DFT results

Q: What does rSCAN give for rhombohedral tristrontium tungstate (R-3, #148) (remark: doubtful: it includes the strain energy of another functional's geometry)?
A: The heat of formation is -2.97 eV per atom.

Task: estimate the PBEsol result for monoclinic NbZr2TiO8 (C2/m, #12).
Answer: heat of formation -3.13 eV per atom